DFT results

[r2SCAN+rVV10] K4HfTe3Cl2 (P2_1/m): formation energy from the elements = -1.61 eV per atom
[r2SCAN] ThPa3Co4Sn4 (R3m): formation energy from the elements = -0.40 eV per atom
[r2SCAN] ThPdSn (P-62m): formation energy from the elements = -0.83 eV per atom
[r2SCAN] K4LiAu (P4/nmm), NSP calculation: formation energy from the elements = -0.14 eV per atom